DFT results

Crystal & System & Method & Remark & A_iso(²⁹Si) [MHz] & ²⁹Si anisotropic hyperfine parameter b (with A∥ = a + 2b) [MHz] \\
\hline
Si & pair made of a vanadium interstitial defect and a substitutional Au impurity, charge +1, spin 1/2, about C2v symmetry, nucleus: Si with 4 Si at 2.34 to 2.36 Å, 4.81 Å from the atom with the most spin, mean of 2 alike & DFT-HSE06 & the ground state is unsure; may be spin-contaminated; the isotropic part lacks core polarization & -24.9 & -2.09 \\